orthorhombic VZnSiO<sub>4</sub> (Cmcm) by r²SCAN+U → total magnetic moment per atom 0.00 Bohr magnetons per atom
tetragonal Al<sub>4</sub>Ni<sub>2</sub>Co (P4/mmm) by r²SCAN → total magnetic moment per atom 0.15 Bohr magnetons per atom
hexagonal Ni<sub>3</sub>YSi<sub>2</sub> (P6/mmm) by GGA-PBE → total magnetic moment per atom 0.00 Bohr magnetons per atom
cubic Au<sub>3</sub>Li<sub>4</sub>I<sub>13</sub> (P23) by GGA-PBE → total magnetic moment per atom 0.00 Bohr magnetons per atom
hexagonal OsW (P-6m2) by GGA-PBE → total magnetic moment per atom 0.00 Bohr magnetons per atom
rhombohedral Co<sub>15</sub>Ta<sub>2</sub>Y<sub>2</sub> (R-3m) by r²SCAN → total magnetic moment per atom 1.20 Bohr magnetons per atom
cubic HgGd<sub>3</sub>B (Pm-3m) by r²SCAN → total magnetic moment per atom 4.62 Bohr magnetons per atom
Li4U3Bi4 (P-3m1) by GGA-PBE → total magnetic moment per atom 0.00 Bohr magnetons per atom
AuCd-type PtMo by GGA-PBE → total magnetic moment per atom 0.00 Bohr magnetons per atom
monoclinic NiCuLa<sub>2</sub>O<sub>5</sub> (C2/c) by r²SCAN → total magnetic moment per atom 0.00 Bohr magnetons per atom
CsUF4 (Pnma) by r²SCAN (remark: the magnetic order is undecided) → total magnetic moment per atom 0.50 Bohr magnetons per atom
cubic PtMgLiP (F-43m) by r²SCAN → total magnetic moment per atom 0.00 Bohr magnetons per atom
Na2BeF4 (Fd-3m) by r²SCAN → total magnetic moment per atom 0.00 Bohr magnetons per atom
cotunnite-type CaH2 (Pnma) by r²SCANh → total magnetic moment per atom 0.00 Bohr magnetons per atom
tetragonal Ta<sub>2</sub>EuO<sub>6</sub> (P4/mmm) by r²SCAN → total magnetic moment per atom 0.00 Bohr magnetons per atom
orthorhombic MoWTe<sub>4</sub> (Pmn2<sub>1</sub>) by r²SCAN+rVV10 → total magnetic moment per atom 0.00 Bohr magnetons per atom
orthorhombic TiCuKSe<sub>3</sub> (Cmc2<sub>1</sub>) by r²SCAN → total magnetic moment per atom 0.00 Bohr magnetons per atom
triclinic NbSe<sub>2</sub>ICl (P-1) by r²SCAN+rVV10 → total magnetic moment per atom 0.00 Bohr magnetons per atom
tetragonal GdAgSe<sub>2</sub> (I4<sub>1</sub>md) by r²SCAN → total magnetic moment per atom 0.00 Bohr magnetons per atom
tetragonal OsLiBrF<sub>5</sub> (P4/n) by r²SCAN → total magnetic moment per atom 0.00 Bohr magnetons per atom
monoclinic AuPd<sub>2</sub>CsSe<sub>4</sub> (C2/m) by HSEsol → total magnetic moment per atom 0.00 Bohr magnetons per atom
tetragonal ThSc<sub>2</sub>SrO<sub>6</sub> (P4/nbm) by r²SCAN → total magnetic moment per atom 0.00 Bohr magnetons per atom
YMgTl (F-43m) by r²SCAN → total magnetic moment per atom 0.00 Bohr magnetons per atom
tetragonal WTa<sub>2</sub>B<sub>2</sub> (P4/mbm) by r²SCAN → total magnetic moment per atom 0.00 Bohr magnetons per atom
beta-K2SO4-type Ba<sub>2</sub>SiO<sub>4</sub> by r²SCAN → total magnetic moment per atom 0.00 Bohr magnetons per atom
hexagonal CaLiC<sub>2</sub>N (P6<sub>3</sub>mc) by r²SCAN+rVV10 → total magnetic moment per atom 0.00 Bohr magnetons per atom
MgB2O4 (I-4) by HSE → total magnetic moment per atom 0.00 Bohr magnetons per atom
tetragonal HfRbNF<sub>2</sub> (I4/mmm) by GGA-PBE → total magnetic moment per atom 0.00 Bohr magnetons per atom
RuI2F2 (Cmmm) by r²SCAN → total magnetic moment per atom 0.00 Bohr magnetons per atom
Li2ZnSiO4 (C2221) by r²SCAN → total magnetic moment per atom 0.00 Bohr magnetons per atom
Li4BeN2 (R-3m) by GGA-PBE → total magnetic moment per atom 0.00 Bohr magnetons per atom
orthorhombic Ti<sub>2</sub>CsBrCl<sub>4</sub> (Cmmm) by r²SCAN+U+rVV10 → total magnetic moment per atom 0.00 Bohr magnetons per atom